Computed values

Task: estimate the r2SCAN+rVV10 result for monoclinic HfO2, space group P21/c, with Al on 12.5% and Mo on 6.25% of cation sites (fully relaxed Hf26Al4Mo2O64 supercell, one special quasi-random structure).
Answer: mean atomic charge of Al from Bader analysis 2.59 e, mean atomic charge of Hf from Bader analysis 2.72 e, mean atomic charge of Mo from Bader analysis 2.84 e and mean atomic charge of O from Bader analysis -1.36 e

Q: What does PBEsol on HSE06 geometries give for the point defect Ag_Ga in wurtzite GaN in P63mc (charge +1, spin 3/2, about C3v symmetry, nucleus: Ga with 4 N at 1.93 to 1.95 Å, 3.24 Å from the atom with the most spin, mean of 6 alike) (remark: the isotropic part lacks core polarization)?
A: The isotropic hf interaction constant a of ⁶⁹Ga is -17.3 MHz and the dipolar hyperfine coupling T(⁶⁹Ga) (A∥ = A_iso + 2T) is 0.90 MHz.

Task: estimate the HSE06 result for the point defect Sc_As in α-As2Se3 (4e Wyckoff site, 3 Se neighbours, mean distance 2.42 Å) (remark: this charge state isn't settled).
Answer: closest scandium–selenium distance, charge state -2 2.62 Å and magnitude of the Sc displacement from its lattice site for defect charge -2 0.63 Å

Q: What does r2SCAN give for S on Zn's site in zinc-blende ZnS in F-43m (charge +2) (remark: such values missed their lab check, which had only other elements)?
A: The initial-state Zn 2p core-level binding energy shift relative to the pristine crystal for an atom 3.7 Å from the defect center is 1.29 eV, the initial-state Zn 2p core-level binding-energy shift relative to the perfect crystal (single atom 4.0 Å from the defect center, lower value of the 2 inequivalent sites at that distance) is 0.55 eV, the initial-state Zn 2p core-level binding energy shift relative to the pristine crystal for an atom 4.0 Å from the defect center (higher value of 2 inequivalent site types at that distance) is 0.66 eV, the initial-state contribution to the Zn 2p XPS binding-energy shift from the pristine crystal, averaged over 2 atoms 4.1 Å from the defect centre is 0.83 eV, the initial-state contribution to the S 2p XPS binding-energy shift from the pristine crystal, averaged over 2 atoms 4.2 Å from the defect centre is 0.89 eV and the initial-state Zn 2p core-level binding-energy shift relative to the perfect crystal (single atom 4.6 Å from the defect center, lower value of the 2 inequivalent sites at that distance) is 0.46 eV.

Task: estimate the LAK on r2SCAN geometries result for a Zn atom (bonded to 4 O; 2.60 Å from the defect) at interstitial H (charge -1; as a hydroxyl; nearest metals Zn at 2.5 Å, In at 2.5 Å, Zn at 2.5 Å, In at 2.6 Å and Zn at 2.6 Å) in melt-quenched amorphous InGaZnO4 (quench rate 3 K/ps) (remark: such values missed their lab check; a learned potential made the glass; it may ionize in a larger cell; metals trap two of the electrons, and in HSE06 such forms are almost never as stable as charge +1; includes a lasting rearrangement of the glass).
Answer: ⁶⁷Zn quadrupolar coupling constant C_Q -16.7 MHz

Task: estimate the HSE06 result for the Sc_Hf-Ta_Hf associate in HfO2 in Pca21 (lowest-energy structure taken separately for each charge) (remark: the supercell may bias an open shell's anisotropy; not checked against measurements).
Answer: thermodynamic transition level ε(+1/0) relative to the valence band maximum at a hydrostatic volumetric strain of -1.5% 0.571 eV, thermodynamic transition level ε(+1/0) relative to the valence band maximum at a hydrostatic volumetric strain of +1.5% 0.593 eV, (+1/0) charge transition level above the VBM at -2% biaxial strain in the (001) plane 0.583 eV, (+1/0) charge transition level above the VBM at +2% biaxial strain in the (001) plane 0.587 eV, ε(+1/0) − E_VBM under [100] uniaxial stress at -1% strain 0.577 eV and ε(+1/0) − E_VBM under [100] uniaxial stress at +1% strain 0.587 eV

Q: What does r2SCAN give for the Al_Zn-V_Zn associate in zincite (ZnO) (charge -1, C1 symmetry, local vibrational mode: the highest of 7 found about its light atoms, mainly a stretch of O-Al) (remark: the defect has a further local mode, which wasn't calculated)?
A: The mode kinetic energy fraction on O at 1.73 Å from the defect's Al is 0.63, the KE(defect Al)/KE(mode) is 0.34 and the polar angle θ of the displacement relative to c (defect Al) is 67 °.

Task: estimate the r2SCAN+rVV10 result for the etch step (*Si)2(*SiCl)Si• + Cl2(g) → (*Si)2(*SiCl)SiCl + Cl(g) (the dangling bond taking Cl from Cl2) on Cl/Si(100)-(2×1) with Cl-Si-Si-Cl dimers (supercell cross-section 1.18 nm²) (remark: this method missed its lab check on barriers; a higher saddle may lie on the way; semilocal DFT tends to lower or remove radicals' barriers; without the halogen atom's spin-orbit coupling).
Answer: E_TS (relative to separated reactants) -0.14 eV

Task: estimate the ωB97X-D3(BJ) result for the protonolysis reaction Co(CH2CHCH2)(CO)3 + (CH3)3CNH2 → Co((CH3)3CNH)(CO)3 + CH3CHCH2 in the gas phase.
Answer: bond length r(Co–C) (reactant 1, reacting bond) 1.99 Å, first-reactant Mayer bond order for the Co–C bond that undergoes reaction 1.93, net charge on the Co atom in reactant 1 by Hirshfeld partitioning -0.02 e, H–N bond length (reacting bond, second reactant) 1.02 Å and MBO(H–N) for the reacting bond in the second reactant 0.99

Q: What does RPBE//rev-vdW-DF2 give for the dissociation of adsorbed O3 into O2* and O* on Ir(111) bearing 1.9 hexafluoroacetylacetonate per nm² (1.61 nm² cell, hfac: hexafluoroacetylacetonate) (remark: no saddle, as the path falls straight to the products; the top lies below the separated reactants or products)?
A: The maximum of the proposed path's energy profile (separately adsorbed products set to zero) is 2.00 eV and the barrier along the proposed path, relative to the gas-phase reactant is -1.33 eV.

Task: estimate the LDA result for a SnSiSeTe monolayer of the SnS structure type whose top side carries Si and Te and whose bottom side carries Sn and Se (optimized after seeding polar displacements) (remark: not checked against measurements; another form is lower than the polar one).
Answer: lattice parameter in the armchair direction 4.185 Å, lattice constant along the zigzag (ZZ) axis 4.116 Å, out-of-plane distance Δz between the two surface atomic planes 2.85 Å, polar displacement of the metal atoms along the armchair direction 0.181 Å, in-plane 2D polarization 242 pC/m and change in electrostatic potential from the vacuum below to the vacuum above -0.485 V

Task: estimate the r2SCAN result for Ti diffusion along the coincidence interface of Ru(0001) with Si-terminated 3C-SiC(111) (domain-matched at 4:3 surface unit cells, 30° twist, SiC carrying strains of 1.4% and 1.4%) (remark: this method missed its lab check; an idealized interface).
Answer: substitutional titanium energy relative to the most stable titanium state there 0.00 eV, energy of the Ti–vacancy complex on Ru sites above the most stable Ti configuration there 2.05 eV and relative energy of the Ti interstitial or interstitialcy, referenced to the most stable Ti state there 3.47 eV

Task: estimate the RPBE result for a Rh adatom on Hf(0001) (remark: the same calculation in r2SCAN+rVV10 missed its lab check on metal adatoms; the slab's magnetism may be an artefact).
Answer: E_ads (vs. isolated atom, negative = bound) -6.306 eV

Q: What does rev-vdW-DF2 give for the band of the Si-O stretch of O bonded to Si and Ta (mixed with the Ta-O stretch of O bonded to Si and Ta; one mode per cell) at the reacting site after the step Ta-O-H* + HfCl4 → Ta-O-HfCl3* + HCl (earlier: TaCl5 binds at O-H and loses Cl as HCl, then H2O replaces the grafted group's Cl with OH, releasing HCl (four times)) on α-cristobalite SiO2(101) with 4.9 single silanols per nm² (1.6 nm² cell) (remark: such values missed their lab check in r2SCAN+rVV10; the product may have lower forms)?
A: The harmonic frequency ω is 1001 1/cm.

Task: estimate the r2SCAN result for an O atom (bonded to 4 In; 2.66 Å from the defect) (the higher in coupling of 2 such) at an O vacancy with one H 3.1 Å away (charge -1; as H on metal; the missing O was bonded to 4 In; the metals nearest to the vacant site are In at 1.7 Å, In at 1.9 Å, In at 2.2 Å, In at 3.1 Å and In at 3.7 Å) in non-crystalline In–Ga–Zn oxide with [In]:[Ga]:[Zn] = 10:1:1 (remark: such values missed their lab check; a learned potential made the glass; it may ionize in a larger cell; metals trap two of the electrons, and in HSE06 such forms are almost never as stable as charge +1).
Answer: ¹⁷O NMR quadrupolar coupling parameter C_Q 2.62 MHz and asymmetry parameter η of the electric field gradient tensor 0.38

Q: What does RPBE on r2SCAN geometries give for the point defect Mn_Nb in NbC in Fm-3m?
A: The magnetic moment on the Mn atom is 2.86 Bohr magnetons.